Calculations on the cubic OsSi(110)/trigonal SiO<sub>2</sub>(10-11) interface, coincidence cell 2 with r2SCAN+rVV10 yield a shortest distance across of 1.67 Å.

Calculations on a-HfO<sub>2</sub> with a HfIr overlayer with r²SCAN (remark: a learned potential made the glass; this method failed a lab check: effective work function on HfO₂) yield an effective work function of 3.79 eV.

With HSE06 with r2SCAN's spin-orbit shift, we obtain for CH on Mo0.5W0.5S2 a calculated lower sheet's gap of 2.05 eV and a calculated upper sheet's gap of 4.32 eV.

Calculations on Pm-3m PdCu3(111) on Fm-3m Cu(111) with r2SCAN+rVV10 yield a work of separation of 3.75 J/m², a shortest distance across of 2.52 Å and a contact potential of 0.0419 eV.

With r2SCAN+rVV10, we obtain for the hexagonal MoTe<sub>2</sub>(0001)/orthorhombic InBr(111) interface a work of separation of 0.318 J/m², a shortest distance across of 3.44 Å and an interface dipole of -0.0557 eV.

Calculations on cubic VTa<sub>3</sub>C<sub>4</sub> [Pm-3m] with r²SCAN yield a density of 12.38 g/cm³, an energy above competing phases of 18 meV/atom, a cohesive energy of 8.02 eV/atom and a states at Fermi level of 0.32 per eV per atom.

With r²SCAN, we obtain for rock salt lanthanum monoxide [Fm-3m] a mass that the first step takes up as Al of 2.5 %.

With r2SCAN+rVV10, we obtain for orthorhombic CoMgSi<sub>2</sub> [Cmcm] a work of adhesion to MgO(001) by r2SCAN+rVV10 of 0.82 J/m², an energy of the interface with MgO(001) by r2SCAN+rVV10 of 2.10 J/m² and a wetting ratio with MgO(001) by r2SCAN+rVV10 of 0.25.

With r2SCAN+rVV10, we obtain for the TaN(10−11) (ε-TaN structure)–Ni(001) interface a work of separation of 3.83 J/m², a work of adhesion (at most twice the metal's surface energy) of 3.83 J/m², a contact angle of 71.6 degrees and a spacing of 1.41 Å.

Calculations on a WSSe/SiH van der Waals heterostructure with r2SCAN+rVV10 with HSE06 band edges yield an electron barrier from the lower sheet into the upper of -0.671 eV.

Calculations on orthorhombic SiSe<sub>2</sub>(110)/tetragonal Ba<sub>2</sub>OTe(001) with r2SCAN+rVV10 with HSE06 band edges yield a valence offset (film less substrate) of -1.60 eV and a conduction offset (film less substrate) of -1.36 eV.

With r2SCAN+rVV10 with HSE06 band edges, we obtain for a cubic Ca(110) contact on hexagonal BaNiO3(10-10) (remark: this method failed a lab check: a barrier's change between two metals on one substrate) an electron barrier of 0.625 eV and a hole barrier of 2.57 eV.

With r2SCAN+rVV10, we obtain for the orthorhombic perovskite BaPbO<sub>3</sub>(001)/tetragonal InGaAs<sub>2</sub>(100) [zincblende (110)] interface a work of separation of 1.92 J/m², a shortest distance across of 1.82 Å and an interface dipole of 0.665 eV.

Calculations on the hexagonal SrPd<sub>5</sub>(0001)/cubic GaP(110) interface with r2SCAN+rVV10 yield a shortest distance across of 2.25 Å and an interface dipole of 0.159 eV.

Calculations on R3m GeTe(11-20) on I-42d SiO2(100) with r2SCAN+rVV10 with HSE06 band edges yield a valence offset (film less substrate) of 4.55 eV.

Calculations on amorphous Ca0.8Hf0.2O1.2 on GaN with r²SCAN (remark: a learned potential made the glass) yield an insulator density of 4.11 g/cm³ and an insulator's optical permittivity of 3.28.

Calculations on a-ZrO<sub>2</sub> with an OsRu overlayer with r²SCAN (remark: a learned potential made the glass) yield a work function of the parted electrode of 4.67 eV and a unrelaxed work of separation of 2.41 J/m².

Calculations on cubic Rb<sub>2</sub>Se(110)/cubic MgAl<sub>2</sub>O<sub>4</sub>(110) with r2SCAN+rVV10 with HSE06 band edges yield a valence offset (film less substrate) of 1.63 eV and a conduction offset (film less substrate) of -3.01 eV.

With r2SCAN+rVV10, we obtain for the NaCl-type TbAs(100)/hexagonal Ru(10-10) interface a work of separation of 3.19 J/m², a shortest distance across of 2.39 Å and a contact potential of -0.870 eV.

With r2SCAN+rVV10, we obtain for the hexagonal Hf(10-11)/B3 BeTe(110) interface a shortest distance across of 2.57 Å and an interface dipole of 0.0413 eV.

With r2SCAN+rVV10 with HSE06 band edges, we obtain for R-3m Sr2NBr(10-14) on P63/mmc LaSeF(10-10) a valence offset (film less substrate) of 0.658 eV and a conduction offset (film less substrate) of 1.09 eV.

Calculations on the orthorhombic PrScO<sub>3</sub>(101)/orthorhombic AgCuS(010) interface with r2SCAN+rVV10 yield a work of separation of 1.16 J/m², a shortest distance across of 1.82 Å and an interface dipole of -2.01 eV.

Calculations on the tetragonal MnF<sub>2</sub>(101)/tetragonal FeF<sub>2</sub>(101) interface, coincidence cell 2 with r2SCAN+rVV10 yield a work of separation of 1.38 J/m², a shortest distance across of 2.09 Å and an interface dipole of 0.0824 eV.

Calculations on anti-Ruddlesden-Popper Na<sub>4</sub>OI<sub>2</sub>(001)/cubic Si(110), coincidence cell 2 with r2SCAN+rVV10 with HSE06 band edges yield a valence offset (film less substrate) of -0.578 eV and a conduction offset (film less substrate) of 2.03 eV.

Calculations on Fm-3m Ag(110) on P21/c Ca3WO6(010), fit 3 with r2SCAN+rVV10 (remark: this method failed a lab check: work of separation) yield a work of separation of 0.915 J/m².

With r2SCAN with HSE06 band edges, we obtain for a film of PtSi on Si(110) an electron barrier of 0.709 eV and a hole barrier of 0.410 eV. Experimentally, PtSi on Si has a Schottky barrier for electrons of 0.85 eV (typical value, lightly doped n-type) and a Schottky barrier for holes of 0.25 eV (p-type Si).

Calculations on trigonal MgCl<sub>2</sub>(0001)/hexagonal LiO(0001) with r2SCAN+rVV10 with HSE06 band edges yield a valence offset (film less substrate) of -4.90 eV and a conduction offset (film less substrate) of -2.26 eV.

Calculations on a-ZrO<sub>2</sub> with a MoRh overlayer with r²SCAN (remark: a learned potential made the glass) yield a work function of the parted electrode of 4.29 eV and a unrelaxed work of separation of 2.64 J/m².

With r2SCAN+rVV10, we obtain for the orthorhombic TiSi(110)/C49 ZrSi<sub>2</sub>(001) interface a work of separation of 2.24 J/m², a shortest distance across of 2.34 Å and a contact potential of -0.319 eV.

With r2SCAN+rVV10 with HSE06 band edges, we obtain for tetragonal CuAlS<sub>2</sub>(110)/cubic Si(100), coincidence cell 4 a valence offset (film less substrate) of -1.16 eV and a conduction offset (film less substrate) of 0.858 eV.

With r2SCAN+rVV10, we obtain for the H-phase Ti<sub>2</sub>AlN(0001)/cubic GaP(111)B interface a shortest distance across of 2.39 Å and an interface dipole of -0.574 eV.

With r²SCAN, we obtain for BaY on amorphous SiO2 (remark: a learned potential made the glass) an effective work function of 2.73 eV and a work function of the parted electrode of 2.27 eV.